Crystal, Symmetry, System, Functional, Formation energy per atom [eV/atom], observed
HfBeSi (hafnium beryllium silicide), P63/mmc, -, r²SCAN, -0.68, -
Y2AsO, R-3m, -, r²SCAN, -2.24, -
LiZr2Te4 (lithium zirconium telluride), P2/m, -, r2SCAN+rVV10, -1.11, -
CaYCu, Cmcm, -, r2SCAN+rVV10, -0.10, -
Sn5Te6 (tin telluride), C2/m, -, HSE06, -0.23, -
Zr16C, P-3m1, no spin, r²SCAN, -0.10, -
intermetallic Pr7Ni8AlBi8, F-43m, -, r²SCAN, -0.62, -
Ag2SiTe2Se, Cmc21, -, r2SCAN+rVV10, -0.12, -
CaTi5O11 (calcium titanium oxide), Pnma, -, HSE06, -3.24, -
Pd32B, Pm-3m, no spin, r2SCAN+rVV10, -0.03, -
Cu3MgFe2O8, R-3m, -, r2SCAN+U+rVV10, -1.41, -
CaTi3N, P4/mmm, -, r²SCAN, -0.32, -
hexagonal yttrium oxysulfide, P-3m1, -, HSE06, -3.38, -
chalcopyrite zinc silicon phosphide, I-42d, -, r²SCAN, -0.40, formation enthalpy -0.321 eV/atom
intermetallic Co2Sn13, P-1, -, r²SCAN, 0.13, -
intermetallic Cr3Pt12Al, P4/mmm, -, r²SCAN, -0.43, -